Calculated properties

Calculations on La3YP4 (Pm-3m) with vdW-DF-C09 (remark: doubtful: it includes the strain energy of another functional's geometry) yield a formation energy of -1.6 eV per atom.
Calculations on CdHg2ZnS4 (R3m) with PET-OMat-S (machine-learned potential) yield a formation energy of -0.4 eV per atom.
With rev-vdW-DF2, we obtain for MoPd (Pmma) a formation energy of 0.0 eV per atom.
Calculations on Mo2CuRh (P4/mmm) with BEEF-vdW yield a formation energy of 0.1 eV per atom.
With r2SCAN, we obtain for KAsF4 (C2) a formation energy of -2.6 eV per atom.
Calculations on Hf5Ag (P4/mmm) with MACE-MPA-0 (machine-learned potential) yield a formation energy of 0.0 eV per atom.
Calculations on Cs2RbCl3 (P-3m1) with r2SCAN yield a formation energy of -2.2 eV per atom.
With vdW-DF3-opt2, we obtain for BeHgS2 (P-4m2) a formation energy of -0.6 eV per atom.
With r2SCAN, we obtain for SrAg3Ga (I4mm) a formation energy of -0.2 eV per atom.
With r2SCAN+rVV10, we obtain for Hg5S2Se2Te (R3m) a formation energy of -0.2 eV per atom.
Calculations on In2VAsO8 (Amm2) with TM yield a formation energy of -1.8 eV per atom.
With r2SCAN, we obtain for Al2TeSSe (Cc) a formation energy of -0.9 eV per atom.
With optPBE-vdW, we obtain for In2Ga3Sb2As3 (Imm2) a formation energy of -0.2 eV per atom.
With PET-OMAD-S (machine-learned potential), we obtain for Re9C2N (P-62m) a formation energy of -0.1 eV per atom.
With PBEsol+SOC, we obtain for TaZnGaAl (I-4m2) (remark: doubtful: it includes the strain energy of another functional's geometry) a formation energy of -0.2 eV per atom.
Calculations on Pt2IrCu3 (P4/mmm) with MACE-MPA-0 (machine-learned potential) yield a formation energy of 0.0 eV per atom.
With PBEsol, we obtain for Cs2K2H3Br (Pmmm) a formation energy of -0.6 eV per atom.
With PBEsol, we obtain for CdAlAsSe (R3m) a formation energy of -0.5 eV per atom.
With PBEsol, we obtain for MgZrAg (P4/nmm) a formation energy of -0.2 eV per atom.
Calculations on Bi4SSe5 (C2/m) with vdW-DF (remark: doubtful: it includes the strain energy of another functional's geometry) yield a formation energy of -0.3 eV per atom.
Calculations on FeAsS4 (C2/m) with HSE06 (remark: not the ground state; doubtful: it includes the strain energy of another functional's geometry) yield a formation energy of -0.2 eV per atom.
With LDA, we obtain for Hf2S3Te (P3m1) (remark: doubtful: it includes the strain energy of another functional's geometry) a formation energy of -1.5 eV per atom.
Calculations on AgLa2 (P4/mmm) with MACE-MPA-0 (machine-learned potential) yield a formation energy of -0.2 eV per atom.
With SevenNet-l3i5 (machine-learned potential), we obtain for Rb2InGaS4 (P2/m) a formation energy of -0.8 eV per atom.
Calculations on GaAlS3 (R3c) with LDA yield a formation energy of -0.9 eV per atom.
Calculations on half-Heusler TiIrSb (F-43m) with LDA yield a formation energy of -0.8 eV per atom.
With HSE06, we obtain for PbCdSnS3 (P3m1) a formation energy of -0.5 eV per atom.
With rSCAN, we obtain for K2AuI (Fm-3m) a formation energy of -1.0 eV per atom.
With PBEsol, we obtain for RhSn2 (I4/mcm) a formation energy of -0.5 eV per atom.
Calculations on CaZn2GaSi (I-4m2) with r2SCAN yield a formation energy of -0.3 eV per atom.
With MS-PBEl, we obtain for HfPdAgAl (F-43m) a formation energy of -0.6 eV per atom.
Calculations on YCuZn (Cmcm) with WC (remark: doubtful: it includes the strain energy of another functional's geometry) yield a formation energy of -0.3 eV per atom.